Simulation summary

Within r²SCAN + spin-orbit coupling, p-type carriers in NbLi3O4 (space group Pmn21) (remark: The holes are so heavy that they may hop rather than move in bands, which the calculation assumes) is found to have a 600 K Seebeck coefficient when doped to 1e+18 carriers per cubic centimeter of 888 uV/K, a 600 K Seebeck coefficient when doped to 1e+19 carriers per cubic centimeter of 690 uV/K, a 600 K Seebeck coefficient when doped to 1e+20 carriers per cubic centimeter of 492 uV/K and a 600 K Seebeck coefficient when doped to 1e+21 carriers per cubic centimeter of 297 uV/K.
Within r²SCAN + spin-orbit coupling, CB electrons in VTaCu6S8 (space group P-4m2) (remark: The undoped crystal's own electrons and holes change the coefficient by 10 μV/K or more up to 10¹⁸ per cm³ at 900 K, and the second set's often at heavier doping and lower temperature too. Those values hang on the gap, and on giving electrons and holes the same relaxation time. r2SCAN usually makes a gap too narrow. HSE06 gives these bands a gap of 2.14 eV) is found to have a 600 K Seebeck coefficient when doped to 1e+18 carriers per cubic centimeter of -716 uV/K, a 600 K Seebeck coefficient when doped to 1e+19 carriers per cubic centimeter of -518 uV/K, a 600 K Seebeck coefficient when doped to 1e+20 carriers per cubic centimeter of -324 uV/K and a 600 K Seebeck coefficient when doped to 1e+21 carriers per cubic centimeter of -149 uV/K.
Within HSE06 + spin-orbit coupling, CB electrons in BaSe2F10 (space group C2/c) is found to have a 600 K Seebeck coefficient when doped to 1e+18 carriers per cubic centimeter of -744 uV/K, a 600 K Seebeck coefficient when doped to 1e+19 carriers per cubic centimeter of -545 uV/K, a 600 K Seebeck coefficient when doped to 1e+20 carriers per cubic centimeter of -348 uV/K and a 600 K Seebeck coefficient when doped to 1e+21 carriers per cubic centimeter of -154 uV/K.
P-type carriers in CuAu-ordered InCuS2 (space group P-4m2) was studied in r²SCAN + spin-orbit coupling (remark: The undoped crystal's own electrons and holes change the coefficient by 10 μV/K or more up to 10¹⁹ per cm³ at 600 K and up to 10²⁰ at 900 K, and the second set's often at heavier doping and lower temperature too. Those values, of which some even have their sign reversed, hang on the gap, and on giving electrons and holes the same relaxation time. r2SCAN usually makes a gap too narrow. HSE06 gives these bands a gap of 1.12 eV), where its 600 K Seebeck coefficient when doped to 1e+18 carriers per cubic centimeter equals -107 uV/K, its 600 K Seebeck coefficient when doped to 1e+19 carriers per cubic centimeter equals 403 uV/K, its 600 K Seebeck coefficient when doped to 1e+20 carriers per cubic centimeter equals 309 uV/K and its 600 K Seebeck coefficient when doped to 1e+21 carriers per cubic centimeter equals 136 uV/K.
Electrons in IrTaO4 (space group I41md) was studied in HSE06 + spin-orbit coupling, where its 600 K Seebeck coefficient when doped to 1e+18 carriers per cubic centimeter equals -710 uV/K, its 600 K Seebeck coefficient when doped to 1e+19 carriers per cubic centimeter equals -512 uV/K, its 600 K Seebeck coefficient when doped to 1e+20 carriers per cubic centimeter equals -318 uV/K and its 600 K Seebeck coefficient when doped to 1e+21 carriers per cubic centimeter equals -153 uV/K.
Holes in La4SiO8 (space group Pnma) was studied in r²SCAN + spin-orbit coupling, where its 600 K Seebeck coefficient when doped to 1e+18 carriers per cubic centimeter equals 763 uV/K, its 600 K Seebeck coefficient when doped to 1e+19 carriers per cubic centimeter equals 565 uV/K, its 600 K Seebeck coefficient when doped to 1e+20 carriers per cubic centimeter equals 366 uV/K and its 600 K Seebeck coefficient when doped to 1e+21 carriers per cubic centimeter equals 170 uV/K.
CB electrons in stannite-type InZn2CuS4 was studied in r²SCAN + spin-orbit coupling, where its 600 K Seebeck coefficient when doped to 1e+18 carriers per cubic centimeter equals -359 uV/K, its 600 K Seebeck coefficient when doped to 1e+19 carriers per cubic centimeter equals -176 uV/K and its 600 K Seebeck coefficient when doped to 1e+20 carriers per cubic centimeter equals -57 uV/K.
CB electrons in Sn2MgO5 (space group Cmcm) was studied in r²SCAN + spin-orbit coupling, where its 600 K Seebeck coefficient when doped to 1e+18 carriers per cubic centimeter equals -429 uV/K, its 600 K Seebeck coefficient when doped to 1e+19 carriers per cubic centimeter equals -236 uV/K and its 600 K Seebeck coefficient when doped to 1e+20 carriers per cubic centimeter equals -83 uV/K.
CB electrons in Ba5Zn2B4O12F2 (space group C2/c) was studied in r²SCAN + spin-orbit coupling, where its 600 K Seebeck coefficient when doped to 1e+18 carriers per cubic centimeter equals -517 uV/K, its 600 K Seebeck coefficient when doped to 1e+19 carriers per cubic centimeter equals -321 uV/K and its 600 K Seebeck coefficient when doped to 1e+20 carriers per cubic centimeter equals -141 uV/K.
Within HSE06 + spin-orbit coupling, p-type carriers in Ti4CaSr3O12 (space group C2) is found to have a 600 K Seebeck coefficient when doped to 1e+18 carriers per cubic centimeter of 800 uV/K, a 600 K Seebeck coefficient when doped to 1e+19 carriers per cubic centimeter of 602 uV/K, a 600 K Seebeck coefficient when doped to 1e+20 carriers per cubic centimeter of 404 uV/K and a 600 K Seebeck coefficient when doped to 1e+21 carriers per cubic centimeter of 209 uV/K.
CB electrons in AlCdCuTe3 (space group Cm) was studied in r²SCAN + spin-orbit coupling, where its 600 K Seebeck coefficient when doped to 1e+18 carriers per cubic centimeter equals -404 uV/K, its 600 K Seebeck coefficient when doped to 1e+19 carriers per cubic centimeter equals -242 uV/K, its 600 K Seebeck coefficient when doped to 1e+20 carriers per cubic centimeter equals -158 uV/K and its 600 K Seebeck coefficient when doped to 1e+21 carriers per cubic centimeter equals -51 uV/K.
Within HSE06 + spin-orbit coupling, holes in Ca4BiAsO (space group I4mm) is found to have a 600 K Seebeck coefficient when doped to 1e+18 carriers per cubic centimeter of 478 uV/K, a 600 K Seebeck coefficient when doped to 1e+19 carriers per cubic centimeter of 285 uV/K, a 600 K Seebeck coefficient when doped to 1e+20 carriers per cubic centimeter of 125 uV/K and a 600 K Seebeck coefficient when doped to 1e+21 carriers per cubic centimeter of 57 uV/K.
CB electrons in SnCuBiS4 (space group Imma) was studied in HSE06 + spin-orbit coupling, where its 600 K Seebeck coefficient when doped to 1e+18 carriers per cubic centimeter equals -176 uV/K, its 600 K Seebeck coefficient when doped to 1e+19 carriers per cubic centimeter equals -205 uV/K and its 600 K Seebeck coefficient when doped to 1e+20 carriers per cubic centimeter equals -105 uV/K.
P-type carriers in GaIn2BiS6 (space group P21/m) was studied in r²SCAN + spin-orbit coupling, where its 600 K Seebeck coefficient when doped to 1e+18 carriers per cubic centimeter equals 734 uV/K, its 600 K Seebeck coefficient when doped to 1e+19 carriers per cubic centimeter equals 536 uV/K, its 600 K Seebeck coefficient when doped to 1e+20 carriers per cubic centimeter equals 338 uV/K and its 600 K Seebeck coefficient when doped to 1e+21 carriers per cubic centimeter equals 147 uV/K.
Within HSE06 + spin-orbit coupling, p-type carriers in Be2ZnTe3 (space group Cc) is found to have a 600 K Seebeck coefficient when doped to 1e+18 carriers per cubic centimeter of 537 uV/K, a 600 K Seebeck coefficient when doped to 1e+19 carriers per cubic centimeter of 340 uV/K, a 600 K Seebeck coefficient when doped to 1e+20 carriers per cubic centimeter of 160 uV/K and a 600 K Seebeck coefficient when doped to 1e+21 carriers per cubic centimeter of 55 uV/K.
Within HSE06 + spin-orbit coupling, holes in Cd4Te3Se (space group R3m) is found to have a 600 K Seebeck coefficient when doped to 1e+18 carriers per cubic centimeter of 486 uV/K, a 600 K Seebeck coefficient when doped to 1e+19 carriers per cubic centimeter of 292 uV/K, a 600 K Seebeck coefficient when doped to 1e+20 carriers per cubic centimeter of 132 uV/K and a 600 K Seebeck coefficient when doped to 1e+21 carriers per cubic centimeter of 61 uV/K.
CB electrons in ZrCu2SeS2 (space group C2/m) was studied in HSE06 + spin-orbit coupling, where its 600 K Seebeck coefficient when doped to 1e+18 carriers per cubic centimeter equals -582 uV/K, its 600 K Seebeck coefficient when doped to 1e+19 carriers per cubic centimeter equals -386 uV/K, its 600 K Seebeck coefficient when doped to 1e+20 carriers per cubic centimeter equals -200 uV/K and its 600 K Seebeck coefficient when doped to 1e+21 carriers per cubic centimeter equals -42 uV/K.
P-type carriers in Sn6SiO8 (space group P63mc) was studied in r²SCAN + spin-orbit coupling, where its 600 K Seebeck coefficient when doped to 1e+18 carriers per cubic centimeter equals 769 uV/K, its 600 K Seebeck coefficient when doped to 1e+19 carriers per cubic centimeter equals 570 uV/K, its 600 K Seebeck coefficient when doped to 1e+20 carriers per cubic centimeter equals 371 uV/K and its 600 K Seebeck coefficient when doped to 1e+21 carriers per cubic centimeter equals 168 uV/K.
CB electrons in CuScSi (space group Pnma) was studied in HSE06 + spin-orbit coupling, where its 600 K Seebeck coefficient when doped to 1e+18 carriers per cubic centimeter equals 7 uV/K, its 600 K Seebeck coefficient when doped to 1e+19 carriers per cubic centimeter equals 6 uV/K, its 600 K Seebeck coefficient when doped to 1e+20 carriers per cubic centimeter equals 4 uV/K and its 600 K Seebeck coefficient when doped to 1e+21 carriers per cubic centimeter equals -20 uV/K.
Within r²SCAN + spin-orbit coupling, p-type carriers in α-Al2O3 (space group R-3c) is found to have a 600 K Seebeck coefficient when doped to 1e+18 carriers per cubic centimeter of 843 uV/K, a 600 K Seebeck coefficient when doped to 1e+19 carriers per cubic centimeter of 645 uV/K, a 600 K Seebeck coefficient when doped to 1e+20 carriers per cubic centimeter of 447 uV/K and a 600 K Seebeck coefficient when doped to 1e+21 carriers per cubic centimeter of 252 uV/K.
CB electrons in InNaO2 (space group R-3m) was studied in HSE06 + spin-orbit coupling, where its 600 K Seebeck coefficient when doped to 1e+18 carriers per cubic centimeter equals -431 uV/K, its 600 K Seebeck coefficient when doped to 1e+19 carriers per cubic centimeter equals -239 uV/K and its 600 K Seebeck coefficient when doped to 1e+20 carriers per cubic centimeter equals -84 uV/K.
Within HSE06 + spin-orbit coupling, CB electrons in AlInBaF6 (space group P3m1) is found to have a 600 K Seebeck coefficient when doped to 1e+18 carriers per cubic centimeter of -700 uV/K, a 600 K Seebeck coefficient when doped to 1e+19 carriers per cubic centimeter of -502 uV/K, a 600 K Seebeck coefficient when doped to 1e+20 carriers per cubic centimeter of -308 uV/K and a 600 K Seebeck coefficient when doped to 1e+21 carriers per cubic centimeter of -136 uV/K.
Electrons in BaMg2Sb2 (space group P-3m1) was studied in r²SCAN + spin-orbit coupling (remark: The undoped crystal's own electrons and holes change the coefficient by 10 μV/K or more up to 10¹⁸ per cm³ at 900 K, and the second set's often at heavier doping and lower temperature too. Those values hang on the gap, and on giving electrons and holes the same relaxation time. r2SCAN usually makes a gap too narrow. HSE06 gives these bands a gap of 1.14 eV), where its 600 K Seebeck coefficient when doped to 1e+18 carriers per cubic centimeter equals -616 uV/K, its 600 K Seebeck coefficient when doped to 1e+19 carriers per cubic centimeter equals -419 uV/K, its 600 K Seebeck coefficient when doped to 1e+20 carriers per cubic centimeter equals -227 uV/K and its 600 K Seebeck coefficient when doped to 1e+21 carriers per cubic centimeter equals -74 uV/K.
Within HSE06 + spin-orbit coupling, p-type carriers in S (space group P3221) is found to have a 600 K Seebeck coefficient when doped to 1e+18 carriers per cubic centimeter of 714 uV/K, a 600 K Seebeck coefficient when doped to 1e+19 carriers per cubic centimeter of 516 uV/K, a 600 K Seebeck coefficient when doped to 1e+20 carriers per cubic centimeter of 321 uV/K and a 600 K Seebeck coefficient when doped to 1e+21 carriers per cubic centimeter of 142 uV/K.
P-type carriers in ZnCdHg2S4 (space group I-42m) was studied in HSE06 + spin-orbit coupling, where its 600 K Seebeck coefficient when doped to 1e+18 carriers per cubic centimeter equals 656 uV/K, its 600 K Seebeck coefficient when doped to 1e+19 carriers per cubic centimeter equals 458 uV/K, its 600 K Seebeck coefficient when doped to 1e+20 carriers per cubic centimeter equals 268 uV/K and its 600 K Seebeck coefficient when doped to 1e+21 carriers per cubic centimeter equals 113 uV/K.
Within HSE06 + spin-orbit coupling, electrons in K3MoO3(PO4) (space group C2/m) (remark: The electrons are so heavy that they may hop rather than move in bands, which the calculation assumes) is found to have a 600 K Seebeck coefficient when doped to 1e+18 carriers per cubic centimeter of -750 uV/K, a 600 K Seebeck coefficient when doped to 1e+19 carriers per cubic centimeter of -552 uV/K, a 600 K Seebeck coefficient when doped to 1e+20 carriers per cubic centimeter of -353 uV/K and a 600 K Seebeck coefficient when doped to 1e+21 carriers per cubic centimeter of -152 uV/K.
Within HSE06 + spin-orbit coupling, electrons in Sr2Cu2ZnO2Se2 (space group I4/mmm) is found to have a 600 K Seebeck coefficient when doped to 1e+18 carriers per cubic centimeter of -374 uV/K, a 600 K Seebeck coefficient when doped to 1e+19 carriers per cubic centimeter of -187 uV/K and a 600 K Seebeck coefficient when doped to 1e+20 carriers per cubic centimeter of -59 uV/K.
CB electrons in Ag2BO2F (space group Cmcm) was studied in r²SCAN + spin-orbit coupling, where its 600 K Seebeck coefficient when doped to 1e+18 carriers per cubic centimeter equals -557 uV/K, its 600 K Seebeck coefficient when doped to 1e+19 carriers per cubic centimeter equals -360 uV/K, its 600 K Seebeck coefficient when doped to 1e+20 carriers per cubic centimeter equals -174 uV/K and its 600 K Seebeck coefficient when doped to 1e+21 carriers per cubic centimeter equals -50 uV/K.
Within r²SCAN + spin-orbit coupling, p-type carriers in RhLaTeO6 (space group P-31c) (remark: The holes are so heavy that they may hop rather than move in bands, which the calculation assumes) is found to have a 600 K Seebeck coefficient when doped to 1e+18 carriers per cubic centimeter of 865 uV/K, a 600 K Seebeck coefficient when doped to 1e+19 carriers per cubic centimeter of 667 uV/K, a 600 K Seebeck coefficient when doped to 1e+20 carriers per cubic centimeter of 468 uV/K and a 600 K Seebeck coefficient when doped to 1e+21 carriers per cubic centimeter of 268 uV/K.
P-type carriers in WAlO4 (space group C2/m) was studied in HSE06 + spin-orbit coupling (remark: The holes are so heavy that they may hop rather than move in bands, which the calculation assumes), where its 600 K Seebeck coefficient when doped to 1e+18 carriers per cubic centimeter equals 836 uV/K, its 600 K Seebeck coefficient when doped to 1e+19 carriers per cubic centimeter equals 637 uV/K, its 600 K Seebeck coefficient when doped to 1e+20 carriers per cubic centimeter equals 439 uV/K and its 600 K Seebeck coefficient when doped to 1e+21 carriers per cubic centimeter equals 236 uV/K.
P-type carriers in ScCuSrSe2S (space group Cmcm) was studied in HSE06 + spin-orbit coupling, where its 600 K Seebeck coefficient when doped to 1e+18 carriers per cubic centimeter equals 556 uV/K, its 600 K Seebeck coefficient when doped to 1e+19 carriers per cubic centimeter equals 361 uV/K, its 600 K Seebeck coefficient when doped to 1e+20 carriers per cubic centimeter equals 190 uV/K and its 600 K Seebeck coefficient when doped to 1e+21 carriers per cubic centimeter equals 84 uV/K.
P-type carriers in BeSiAsP (space group Cc) was studied in HSE06 + spin-orbit coupling, where its 600 K Seebeck coefficient when doped to 1e+18 carriers per cubic centimeter equals 597 uV/K, its 600 K Seebeck coefficient when doped to 1e+19 carriers per cubic centimeter equals 401 uV/K, its 600 K Seebeck coefficient when doped to 1e+20 carriers per cubic centimeter equals 219 uV/K and its 600 K Seebeck coefficient when doped to 1e+21 carriers per cubic centimeter equals 83 uV/K.